1. (001)-oriented Ti3RuO8 surface (No. 71): DFT-r2SCAN work function 5.91 eV
2. (102)-oriented Cu3AlSe4 surface (No. 121): DFT-r2SCAN work function 5.66 eV
3. (221)-oriented Mn3Pd5 surface (No. 65): DFT-r2SCAN work function 4.57 eV
4. Zr6N (P-3m1), (11-23) surface: DFT-r2SCAN work function 3.21 eV
5. (110)-oriented RaSrAuSi3 surface (No. 69): DFT-r2SCAN work function 2.83 eV
6. (113)-oriented SbTeSe3 surface (No. 11): r2SCAN+rVV10 work function 5.00 eV
7. (101)-oriented barium disilicide surface (No. 141): DFT-r2SCAN work function 1.98 eV
8. (010)-oriented Co3Pb5Si surface (No. 12): DFT-r2SCAN work function 4.10 eV